Computed values

Calculations on N2H4 on F/Rh(111) at an F precoverage of 9.9 atoms/nm² (1.01 nm² cell) with r2SCAN+rVV10//rev-vdW-DF2 (remark: the same calculation in rev-vdW-DF2 missed its lab check on clean surfaces; the slab's lower magnetic state isn't used) yield an energy of adsorption (negative = exothermic) of -3.91 eV and an E_ads − E_ads(clean surface), positive if weaker of -2.15 eV. Calculations on NH3 adsorbed on the Ru(0001) surface precovered with 3.9 × 10^14 C2H5/cm² (1.02 nm² cell) with RPBE//rev-vdW-DF2 (remark: the same calculation in rev-vdW-DF2 missed its lab check on clean surfaces) yield an energy of adsorption (negative = exothermic) of -0.05 eV and an E_ads − E_ads(clean surface), positive if weaker of 0.59 eV.